O vacancy near the interface of orthorhombic HfO2(100) on amorphous SiO2, 5.0 Å into the amorphous SiO2 from interface 1, total charge 0, reaction: Si-Si + H2O → Si-OH + H-Si / HSE06 (remark: one path at one site in one model; may include a change elsewhere in the stack; not checked against measurements) / energy of the transition state relative to the neutral site alone and H2O in the gas: 1.20 eV
4H-SiC, carbon–aluminum complex (C_Si–Al_Si), 4H structure, charge state -1, at the silicon site coordinated by 4 carbon atoms at 1.88 to 1.89 Å / r²SCAN / Bader charge of C (one atom 1.0 Å from the defect's centre): -2.02 e / Bader charge of C (one atom 1.5 Å from the defect's centre): 0.09 e / Bader charge of C (mean over 2 atoms 2.3 Å from the defect's centre): -2.02 e / Bader charge of C (mean over 2 atoms 2.5 Å from the defect's centre): -2.79 e / Bader charge of Si (mean over 4 atoms 2.6 Å from the defect's centre): 2.71 e / Bader charge of C (one atom 3.1 Å from the defect's centre): -2.02 e
cubic SrTiO3 (Pm-3m) with Nb/(Nb+Ti) = 3.7% (6.2×10²⁰ cm⁻³), periodic charge-neutral doping, pristine r2SCAN lattice constants, SOC not included / LAK on r2SCAN geometries (remark: not checked against measurements; forms that distort the whole host were lower) / shift of the valence band edge on doping (aligned at the host's cores): -0.044 eV / spectral weight kept by the valence band edge: 100 % / share of the valence band edge on Nb: 0.0 % / shift of the conduction band edge on doping (aligned at the host's cores): 0.007 eV / spectral weight kept by the conduction band edge: 95 % / share of the conduction band edge on Nb: 5.0 %
amorphous indium gallium zinc oxide with an atomic ratio of In:Ga:Zn = 2:1:3, O atom (bonded to 2 In and 2 Zn; 2.95 Å from the defect) at an O vacancy holding two H (charge 0; as two H on metals; the missing O was bonded to 1 Ga and 3 Zn; nearest metals Zn at 1.9 Å, Zn at 2.0 Å, Zn at 2.5 Å, Ga at 3.2 Å and Zn at 3.3 Å) / r²SCAN (remark: not checked against measurements; a learned potential made the glass; with the core hole its sign may differ) / initial-state O 1s binding-energy shift (relative to its element's mean in the defect-free film): -0.32 eV / initial-state O 1s binding-energy shift (relative to the same atom without the defect): 0.02 eV
initially bare rutile SnO2(110), after adsorbing 3.1 HBr per nm², removal of one surface atom as H2O(g), 1.29 nm² cell / HSE06//r2SCAN+rVV10 (remark: not checked against measurements; an upper bound; sensitive to the slab's thickness) / removal energy (at the easiest site found, with any ligands taken from the surface): 2.06 eV
H3PO4-mediated Si–O bond hydrolysis in SiF3–OSi(OH)F2 (SiO2 cluster model) in water, extra explicit waters: 3, etchant: 1 M, mechanism: associative, path: alternative to the lowest found / LC-ωPBE-D3(BJ)/SMD//B3LYP-D4 (remark: this method missed its lab check; rough, as a constrained structure stands in for a saddle) / Gibbs energy barrier at 25 °C (largest rise from the reactants or any minimum reached first): 52.6 kJ/mol
HfZrO4 (Pc), vacancy–tungsten complex (V_Zr–W_Hf), polar orthorhombic phase, alternating Hf/Zr (001) layers, charge state 0 / r²SCAN (remark: such values missed their lab check) / initial-state O 1s binding-energy shift from the perfect crystal (one atom 1.1 Å from the defect's centre): 1.36 eV / initial-state O 1s binding-energy shift from the perfect crystal (one atom 2.0 Å from the defect's centre): 0.74 eV / initial-state O 1s binding-energy shift from the perfect crystal (one atom 2.2 Å from the defect's centre): 1.23 eV / initial-state O 1s binding-energy shift from the perfect crystal (one atom 2.7 Å from the defect's centre, the lower in value of 2 sorts there): -0.73 eV / initial-state O 1s binding-energy shift from the perfect crystal (one atom 2.7 Å from the defect's centre, the higher in value of 2 sorts there): 0.36 eV / initial-state O 1s binding-energy shift from the perfect crystal (one atom 2.8 Å from the defect's centre, the lower in value of 2 sorts there): 0.80 eV
a bilayer of ZrSSe (Se-Zr-S from the bottom) on SnS2 sliding from AbC AcB to AbC BaC stacking, sites lettered from the bottom, anions in capitals, strained to a common lattice / LDA (remark: not checked against measurements) / peak interlayer shear stress (out of AbC BaC stacking): 508 MPa
H transfer to the surface (Co(CH2CHCH2)(CO)3* → Co(CH2CHCH)(CO)3* + H*) on the Si-terminated CoSi2(111) slab with a preadsorbed Co layer of 6.1 atoms nm⁻², lateral cell area: 1.49 nm² / harmonic transition-state theory on RPBE//rev-vdW-DF2 (remark: may be too fast, as any rise to the separated fragments isn't counted; further bonds break past the saddle) / log10 of the reaction probability per collision from the gas (300 °C): -7.8
amorphous indium gallium zinc oxide with an atomic ratio of In:Ga:Zn = 1:3:6, Zn atom (neighbours O at 1.93, 1.93, 2.07 and 2.09 Å; nearest metal Zn at 2.71 Å; 3.06 Å from the defect) at interstitial H (charge +1; as a hydroxyl; nearest metals Zn at 2.5 Å, Ga at 2.7 Å, In at 2.8 Å, Zn at 3.0 Å and Zn at 3.1 Å) / r2SCAN ΔSCF (remark: not checked against measurements; a learned potential made the glass; without the cell's charged background, about 0.2 eV higher per unit of positive charge) / core-level Zn 2p binding-energy shift (relative to its element's mean in the defect-free film): 0.63 eV
polar orthorhombic HfO2 (Pca21), silicon–carbon complex (Si_Hf–C_O), charge +4, at a 4-fold site of O, C1 symmetry, local vibrational mode: the 2nd highest of 5, mainly a stretch of O-C / RPBE at r2SCAN's lattice (remark: its lab check passed, but had no case like this) / harmonic wavenumber: 1394 cm-1
amorphous Ga-Zn-O with Ga:Zn = 2:1, O atom (bonded to 2 Ga and 1 Zn; 3.49 Å from the defect) at interstitial H (charge -1; as H on metal; nearest metals Ga at 1.6 Å, Ga at 2.5 Å, Zn at 2.6 Å, Ga at 2.9 Å and Ga at 3.1 Å) / r²SCAN (remark: such values missed their lab check; a learned potential made the glass; usually not the lowest form at this charge) / quadrupole coupling C_Q of ¹⁷O: 5.38 MHz / field-gradient asymmetry η: 0.65